Calculated properties

With HSE06 hybrid DFT, we obtain for the (110) Br₆CrCs₂K surface (space group Fm3̄m) (7.9-Å-thick slab) a surface formation energy of 0.14 J m⁻².
With r²SCAN-L, we obtain for a neutral zinc antisite on the cadmium site in CdTe₄Zn₃ (space group P4̄m2) (32-atom host supercell) a computed largest gap near E_F of 1.362 eV and a computed HOMO-LUMO gap of 1.362 eV.
With r2SCAN meta-GGA, we obtain for RhSrZn (space group Pnma) a lattice constant a of 7.470 Å, a b of 4.517 Å, a lattice parameter c of 7.490 Å, a density ρ of 6.725 g cm⁻³, an average nearest-neighbor distance ⟨d_NN⟩ of 2.768 Å and a shortest interatomic contact of 2.615 Å.
With DFT (PBEsol), we obtain for LiNaTe₂Zn (space group P3m1) a harmonic mean of the directional hole effective masses of 0.363 m₀, a G_H of 14.53 GPa, a Young's modulus (Voigt–Reuss–Hill average) of 37.09 GPa, a ν (Hill average) of 0.276, a v_L (polycrystal) of 3.212 km/s and a v_t (polycrystal) of 1.786 km/s.
Calculations on a neutral aluminum vacancy (site 4 of 4) in Al₂As₃In (space group P3m1) (36-atom supercell, elemental reference states) with DFT (PBEsol) (remark: doubtful) yield an energy of formation of 2.87 eV.
Calculations on the (001) BCa₂FN₂ surface (space group Pnma) (5.0-Å-thick slab) with r²SCAN+D4 yield a computed direct gap E_g,dir of 1.398 eV.
Calculations on a neutral indium vacancy in BiIn₂Sb (space group I4̄2d) (32-atom host supercell) with r2SCAN meta-GGA yield a mean radial shift ⟨Δr⟩ of the defect's first neighbours (negative if inward) of -0.375 Å and a displacement d_max of the most displaced host atom of 0.469 Å.
Calculations on the (101̄0) face of Cs₂SnCl₆ (cesium tin(IV) chloride) (space group P3̄m1) (12.5-Å-thick slab) with r²SCAN+SOC yield an ionization potential of 6.55 eV.
Calculations on Ba12Sr3P2Te13 (space group Fmm2) (close pair) with DFT (PBEsol) (remark: doubtful) yield a binding energy E_b of the defect pair (negative for attraction) of 0.027 eV.
With SevenNet-l3i5+D3(BJ) (machine-learned potential), we obtain for F₂O₆P₂Ti (space group P3̄m1) a lowest zone-center optical phonon frequency (negative if imaginary) of -37.63 cm⁻¹.
With PET-OMat-S (machine-learned potential), we obtain for tin substituting for phosphorus in AlHLiO₅P (space group P1̄) (1 out of 4) a substitutional energy of 6.48 eV.
Calculations on the (111) Ca₂Rh surface (space group Fm3̄m) (7.9-Å-thick slab) with HSEsol yield a WF of 2.61 eV.
Calculations on phosphorus substituting for sulfur (site 2 of 2) in In₂S₂Se₂Zn (space group P1) (1 out of 10) with r²SCAN+D3(BJ)-ATM (remark: doubtful: it includes the strain energy of another functional's geometry) yield a substitutional energy of 2.20 eV.
With DFT (PBEsol), we obtain for Fe3PtPdNi3 (space group P4mm) a DOS near E_F (about ±0.4 eV) of 1.004 states/eV per atom, a spin polarisation near the Fermi level of -42.81 % and a largest atomic spin magnetic moment of 2.930 Bohr magnetons.
With HSE06+D3(BJ), we obtain for a neutral Ga vacancy (site 2 of 4) in In2Ga2SSe3 (space group P3m1) (48-atom cell) a computed largest gap near E_F of 0.490 eV and a computed HOMO-LUMO gap of 0.000 eV.
Calculations on Sn3Sb2As (space group I4/mmm) with PET-OMAD-S (machine-learned potential) yield a formation energy per atom of -0.03 eV per atom.